First-principles data

compound & case & functional & remark & E$_{t}$ − E$_{v}$ (+1/0), GaAs [eV] \\
\hline
regular As–As bond carrying 2 additional H atoms, near the Al$_{2}$O$_{3}$/As-terminated GaAs(001) interface & 1.0 Å beneath the top (001) surface of GaAs, As-terminated, in contact with Al$_{2}$O$_{3}$, interface 1 & DFT-HSE06 & one site in one model; one charge is only metastable; this method missed its lab check & -0.41 \\